Calculated properties

FePtAuNi (Pmmm) was studied in GGA-PBE (remark: not the ground state), where its formation enthalpy equals -0.03 eV per atom.
B3N4Sc (P-6m2, No. 187) was studied in vdW-DF (remark: doubtful: it includes the strain energy of another functional's geometry), where its formation enthalpy equals -0.06 eV per atom.
Within DFT-LDA, MnTiO4 (Cmmm) (remark: not the ground state) is found to have a formation enthalpy of -2.69 eV per atom.
HfMoN2 (P4/nmm, No. 129) was studied in DFT-LDA (remark: doubtful: it includes the strain energy of another functional's geometry), where its formation enthalpy equals -1.58 eV per atom.
AgB2CoEr (I-4m2, No. 119) was studied in MACE-MPA-0 (machine-learned potential), where its formation enthalpy equals -0.10 eV per atom.
Within r2SCAN meta-GGA, O6Pb2ScTa (Imm2, No. 44) (100% unlike-species pairs, Pmm2 ordering) (remark: doubtful: it includes the strain energy of another functional's geometry) is found to have a formation enthalpy of -2.66 eV per atom.
magnesium aluminate spinel (Fd-3m, No. 227) was studied in GGA-PBEsol, where its formation enthalpy equals -3.10 eV per atom. As measured, it has a formation enthalpy of -552.8 kcal/mol (spinel, 298 K).
Within RPBE, AlGa2Sb3 (P3m1, No. 156) (remark: doubtful: it includes the strain energy of another functional's geometry) is found to have a formation enthalpy of -0.19 eV per atom.
Within MACE-MPA-0+D3(BJ) (machine-learned potential), tin dioxide (C2/c, No. 15) is found to have a formation enthalpy of -1.59 eV per atom. In the lab, SnO2 (tetragonal, P42/mnm) shows a formation enthalpy of -581 kJ/mol (293 K).
Within GGA-PBEsol, Fe5Mn3 (Cmm2, No. 35) is found to have a formation enthalpy of 0.05 eV per atom.
Within rSCAN, ordered CoGe0.125Si0.875 (R3, No. 146) (remark: doubtful: it includes the strain energy of another functional's geometry) is found to have a formation enthalpy of -0.44 eV per atom.
ordered Hf0.5Ti0.5S2 (Pc, No. 7) was studied in MACE-MPA-0 (machine-learned potential), where its formation enthalpy equals -1.27 eV per atom.
TaWC2 (P4/mmm) was studied in optB86b-vdW, where its formation enthalpy equals -0.23 eV per atom.
Within GGA-PBEsol, BiGa2LaO6 (P4/mmm, No. 123) is found to have a formation enthalpy of -2.00 eV per atom.
GeSi3Sn2 (Cm, No. 8) was studied in GGA-PBEsol, where its formation enthalpy equals 0.11 eV per atom.
GeMnO4 (Cmmm, No. 65) was studied in revPBE (remark: not the ground state; doubtful: it includes the strain energy of another functional's geometry), where its formation enthalpy equals -1.48 eV per atom.